the reaction SiH3N(CH3)2* → SiH2N(CH3)2* + H* on Si-terminated C54-TiSi2(111)
functional: harmonic transition-state theory on optB88-vdW//rev-vdW-DF2
remark: the same calculation in rev-vdW-DF2 missed its lab check on barriers
lg(k_fwd/s⁻¹) at 200 °C: 12.8
lg(k_fwd/s⁻¹) at 300 °C: 12.8
lg(k_fwd/s⁻¹) at 400 °C: 12.9
log10 of the reverse reaction rate per site in s⁻¹ at unit coverages and 300 °C: 8.6
log10 of the reactive uptake coefficient per gas-surface collision at T = 300 °C: 0.0

pristine RuAl (110) facet, O atom (bonded to O, and to Ru of the surface; one of 2 alike) of intact adsorbed O2, coverage 1.00 per nm²
functional: RPBE ΔSCF on r²SCAN+rVV10 geometries
remark: not checked against measurements; at best metastable, as a reacted form is lower
shift in O 1s core ionisation energy (binding energy plus adsorbate-free surface work function) relative to oxygen attached to 2 H in H2O gas: -4.36 eV

an extra Ru atom in hydrogenated amorphous silicon nitride (SiN:H) with 20% H, charge +4, mean over cells' lowest sites
functional: r²SCAN
remark: this method missed its lab check; the glass is a bond-switching model; charge or spin leaves the guest in some cells; an electronic state is unsure
distance between Ru and the closest atom: 1.93 angstrom

magnesium-doped ZnO, hexagonal BN-like polymorph with planarity enforced, 50% cation-site doping, clamped to the wurtzite phase's (0001) plane at -1% biaxial strain, one quasi-random Zn24Mg24O48 cell
functional: r²SCAN
remark: the same calculation in HSE06 missed its lab check
calculated band gap (counting any defect levels): 2.87 eV

Ag(110)
functional: GGA-PBEsol
workfunction: 4.29 eV

D022 Al3Hf (I4/mmm)
functional: RPBE + Boltzmann transport with electron-phonon scattering
remark: the same calculation in r2SCAN missed its lab check
a-axis phonon-limited resistivity at 295 K: 10.3 uOhm cm
c-axis phonon-limited resistivity at 295 K: 11.1 uOhm cm
resistivity due to phonon scattering at T = 295 K (1/σ_avg, with σ averaged over directions): 10.5 uOhm cm
electron mean free path at 295 K, ρλ/ρph: 14.7 nm

amorphous ternary oxide containing indium and zinc in a mole ratio of 1 to 1, O atom (neighbours Zn at 1.96 Å (which has 4 O), In at 2.03 Å (5 O), In at 2.13 Å (5 O); 2.53 Å from the defect) at an O vacancy (charge +2; the missing O was bonded to 4 In; nearest metals In at 2.1 Å, In at 2.3 Å, In at 2.6 Å, In at 2.7 Å and Zn at 3.0 Å)
functional: LAK ΔSCF on r²SCAN geometries
remark: not checked against measurements; a learned potential made the glass; includes a lasting rearrangement of the glass; without the cell's charged background, about 0.2 eV higher per unit of positive charge
O 1s chemical shift in binding energy, referenced to the average of all O sites in the defect-free film: 0.12 eV

neutral Be atom interacting with a neutral Se atom in vacuum, lowest electronic state found, positive if the Se end is positive
functional: scalar-relativistic r²SCAN
electric dipole moment at an internuclear distance of 1.4 Å: -3.86 D
electric dipole moment at an internuclear distance of 1.5 Å: -4.16 D
electric dipole moment at an internuclear distance of 1.6 Å: -4.41 D

monoclinic HfO2 (P21/c), Sn on Hf's site next to interstitial N, charge -3, on the O site with 3 Hf at 2.04 to 2.14 Å
functional: r²SCAN
remark: such values missed their lab check
O 1s initial-state CLS (binding-energy scale, perfect-crystal reference) of one atom at a distance of 5.9 Å from the defect centre: -0.83 eV

Si(100)-(2×1), with one NH2 and one H on each dimer, and every NH2 on the same side of the row, reaction N-H* + SiH2Cl2 → N-SiH2Cl* + HCl (first ligand exchange), 1.18 nm² cell
functional: ωB97M-V//r²SCAN+rVV10 with a CCSD(T) cluster correction
remark: r2SCAN+rVV10 missed its lab check on barriers; a barrierless path may exist; a lower path may exist; the saddle covers only part of the step
reaction barrier starting from an intermediate, E_act: 0.24 eV
energy of the transition state above the separated reactants: -0.17 eV
ΔE‡_overall, largest rise from any state to a subsequent one, desorption step included: 0.43 eV

amorphous In-Ga-Zn oxide (In:Ga:Zn = 2:1:3), O atom (bonded to 3 In and 1 Zn at 2.01 to 2.37 Å), defect-free, quenched sample 2
functional: HSE06 on r²SCAN geometries
remark: such values missed their lab check; a learned potential made the glass
oxygen-17 quadrupolar coupling C_Q: 2.56 MHz

w-aluminum nitride, (H_i–N_i) defect complex, charge +1, spin 1/2, about C1 symmetry, nucleus: Al with 4 N at 1.84 to 1.88 Å, 1.86 Å from the atom with the most spin
functional: HSE06
²⁷Al CQ: 7.92 MHz
η_EFG: 0.72
net unpaired spin inside the atomic Voronoi polyhedron: -0.002 electrons
net s-electron spin within the atom's projector augmented-wave sphere: -0.003 electrons
p-orbital spin population in the atom's PAW sphere: -0.005 electrons
d contribution to the site's PAW-sphere spin magnetisation: 0.002 electrons

Ruddlesden-Popper Ca2TiO4, (001) film at -2% biaxial strain, space group Pbca
functional: r²SCAN+rVV10
remark: not checked against measurements
calculated band gap: 3.00 eV

[In(C4H4O5)(H2O)3]⁺ in aqueous solution, octahedral, singlet, ligand bound by 1 alcohol OH and 2 carboxyl O, protonated at coordinated alcohol O; ligand, in any protonation state: L-malate
functional: B3LYP-D4/C-PCM with 12 explicit outer waters
mean length of the In–O bonds to the ligand's carboxyl donors: 2.179 angstrom
mean bond length from In to the ligand's alcohol OH: 2.234 Å
⟨r(In–OH2)⟩: 2.168 angstrom
number of hydrogen bonds donated to outer-sphere water molecules: 6
number of H-bonds accepted from outer-shell waters: 3

monoclinic HZO (Pc), Si_Hf, polar orthorhombic phase, Hf and Zr in alternate (001) planes, charge 0, atom: O with 2 Zr at 2.04 to 2.17 Å and 1 Hf at 2.07 Å, 2.4 Å from the defect
functional: r²SCAN
ground-state Bader charge of O: -1.30 e
defect-induced change in the Bader charge on oxygen: 0.04 e

cubic Ca3Ir4Ge4 (I-43m), r2SCAN structure
functional: LAK + Boltzmann transport with a constant relaxation time
remark: the same calculation in r2SCAN missed its lab check on Hall coefficients for a constant mean free path
295 K ordinary Hall coeff. (low field, − for electrons, + for holes): -21.3 ×10⁻¹⁰ m³/C

LiGe (I41/amd), r2SCAN structure
functional: r²SCAN with spin–orbit coupling + Boltzmann transport with a constant mean free path
remark: the same calculation in r2SCAN missed its lab check
ordinary RH at 295 K (H ∥ a, low-field limit, negative if electron-like): 5.61 ×10⁻¹⁰ m³/C
ordinary Hall resistivity per unit field ρH/B at 295 K for weak B along c (negative for electron-like conduction): 0.874 ×10⁻¹⁰ m³/C
295 K ordinary Hall coeff. (low field, avg. over directions, − for electrons, + for holes): 4.03 ×10⁻¹⁰ m³/C

the aqueous cleavage of the Si-N bond of Si(NH2)3-N(CH3)2 (a cluster model of SiCN) by acid hydrolysis with H3O⁺, 3 further explicit waters, etchant at 1 mol/L, associative path
functional: B3LYP-D4/C-PCM
remark: this method missed its lab check; probably overstates the barrier, as another protonated group would leave first; ωB97M-V's Si-N barriers are far below those from measured etch rates
free energy difference at 25 °C between the two points that fix the ωB97M-V barrier (upper minus lower): 25.8 kJ/mol

clean ruthenium (0001) surface, ordered monolayer of the phosphonic acid C12H24F3O3P (R-PO(OH)2 → RPO3H* + ½ H2, R = 12,12,12-trifluorododecyl)
functional: r²SCAN+rVV10 on rev-vdW-DF2 geometries
remark: not checked against measurements; a small difference, which magnifies errors
grafting energy per additional molecule between grafting densities of 3.17 and 3.97 nm⁻² (negative = favourable): -3.8 eV
grafting energy per additional molecule between grafting densities of 3.97 and 4.54 nm⁻² (negative = favourable): -3.7 eV

second intermediate in the cleavage of the Hf–O bond of the HfO2 cluster model Hf(OH)3-OHf(OH)3 by HF2⁻ in aqueous solution, no further explicit waters, etchant at 1 mol/L, a path on which the metal first binds the new group; at this point: with the bond whole and a new group other than water on the metal
functional: B3LYP-D4/C-PCM
Hf-O bond distance (bond to the leaving group): 2.059 angstrom

inward hopping of H atoms at the IrAl(110) surface with Al/Ir termination, the most weakly bound atom of an adsorbed layer of 9.8 H atoms/nm² (5 per cell), with the others left on the surface, from its most stable site on the surface to that up to 2.15 Å deep
functional: r²SCAN+rVV10 on rescaled rev-vdW-DF2 geometries
remark: not checked against measurements; the saddle leads to a state with another adatom moved
effective barrier for the overall process, ZPE not included: 1.49 eV

hcp Ru(0001) / W-terminated W5Si3-type W5Si3(110) junction, listed from the bottom up, matched at 16:3 surface cells, strained by up to 0.9%, each crystal's close-packed rows turned from the last one's by 9°
functional: LAK + Landauer transport
remark: the same calculation in r2SCAN missed its lab check on sharp joins of pure metals; an idealized interface; may not be converged; a lower structure may exist
RA: 2.30 fΩ m²
mean electron reflection probability for incidence from the lower Ru: 83.9 %
mean electron reflection probability for incidence from the upper W5Si3: 41.7 %
Landauer conductance per unit area: 0.2735 ×10¹⁵ S/m²

bare Cu(111), bis(hexafluoroacetylacetonato)copper adsorbed, 1.48 nm² cell, gas at 10 Pa
functional: transition-state theory on r²SCAN+rVV10
remark: a lower, reacted state exists; the adsorbed molecule has a nearly broken bond
log10 of the fractional coverage of physisorbed or chemisorbed intact molecules in equilibrium with the gas at 250 °C, not counting reactions: 0.0

bare Mo(110) surface, C atom (bonded to O and Ru, and to 2 Mo of the surface) of intact adsorbed RuCpEt(CO)2, coverage 0.89 per nm²
functional: RPBE ΔSCF on r²SCAN+rVV10 geometries
remark: not checked against measurements
core-level C 1s binding-energy shift (relative to C bonded to O and Ru in gaseous RuCpEt(CO)2, after adding the adsorbate-free surface's work function): -3.23 eV

neutral Li atom interacting with a neutral F atom in vacuum, lowest electronic state found, positive if the F end is positive
functional: scalar-relativistic r²SCAN
electric dipole moment at an internuclear distance of 0.6 Å: 3.25 D
electric dipole moment at an internuclear distance of 0.7 Å: 0.74 D
electric dipole moment at an internuclear distance of 0.8 Å: -1.57 D
electric dipole moment at an internuclear distance of 0.9 Å: -2.93 D
electric dipole moment at an internuclear distance of 1 Å: -3.68 D
electric dipole moment at an internuclear distance of 1.1 Å: -4.21 D

bare Co(0001) surface, surface Co atom (bonded to 9 Co, and to O of the adsorbate; 0.1 Å above the adsorbate-free surface's top heavy atom; one of 3 alike) beside reacted MoO2Cl2 (split into ClMoO2 (on Co) and Cl (on Co)), coverage 1.19 per nm²
functional: r²SCAN on r²SCAN+rVV10 geometries
remark: other products may be lower
ground-state Bader charge of Co: 0.17 e
Bader charge on Co in the core-hole state, including the charge of the hole: 0.04 e
ground-state spin moment on the cobalt atom: 1.93 μB
spin moment on the cobalt atom in the core-hole final state: 0.56 μB

beta-gallium(III) oxide (C2/m), (C_O–Va_O) defect complex, charge -2, at a 4-fold site of O and a 3-fold site of O, C1 symmetry, local vibrational mode: the only one, mainly a stretch of Ga-C
functional: r²SCAN
kinetic energy distribution (KED) fraction for the C atom in the defect: 0.89
fractional contribution to the mode kinetic energy from a Ga neighbour 1.87 Å away from the C of the defect: 0.04

gas-phase reaction TiCp2(OiPr)2 → TiCp2(OH)(OiPr) + propene
functional: r²SCAN-D4//PBE0-D3(BJ)
remark: not checked against measurements
one-step enthalpy of the transition state relative to the reactants at 298 K: 242.0 kJ/mol

tetragonal titanium trialuminide (I4/mmm), Co_Al, the 4d Al site, D022 structure
functional: RPBE + defect scattering theory
remark: not checked against measurements; it's magnetic in only some functionals
average residual resistivity per at.% over crystal directions, dilute limit: 30.7 μΩ cm per at.%

an O vacancy with added H near the interface of amorphous SiO2 on amorphous InGaZnO4 (model 2), 0.5 Å into the amorphous InGaZnO4 from interface 2
functional: TASK
remark: one site in one model; shallow levels aren't counted; the passivant doesn't stay bonded at the defect; includes a wider rearrangement of the stack
q(EF = E_VBM), a-InGaZnO4: 3 e
equilibrium charge state at EF = EC in a-InGaZnO4: 1 e

MoF5* → MoF4* + F* on H-precovered, Si-terminated tetragonal MoSi2(112) (7.3 H/nm²), 1.24 nm² cell
functional: r²SCAN+rVV10//rev-vdW-DF2
remark: the same calculation in rev-vdW-DF2 missed its lab check on clean surfaces' barriers; the surface itself rearranges; the layer rearranges into a higher form than its reference, and a lower one may exist; no saddle, as the path falls straight to the products; further bonds break past the saddle
barrier along the proposed path, relative to the adsorbed reactant: 0.42 eV

IO + H⁺ + 2e⁻ channel in the electron ionization of gas-phase HOI
functional: B2GP-PLYP-D3(BJ)//ωB97X-D3(BJ)
remark: not checked against measurements
thermodynamic threshold (T = 0 K): 17.73 eV